Calculated properties

Crystal; Symmetry; Case; Method; Remark; Result
TiMg2SiO6; #146; +1.6% biaxial strain in the (10-10) plane; PBE; -; "directional harmonic mean hole mass ⟨1/m_h*⟩⁻¹ 1.714 m_e; E_strain 4.588 meV per atom; mean biaxial stress (tension positive) 4.930 GPa"
La3YO6; Cm; +1% biaxial strain in the (001) plane; PBEsol; doubtful; directional harmonic mean hole mass ⟨1/m_h*⟩⁻¹ 2.304 m_e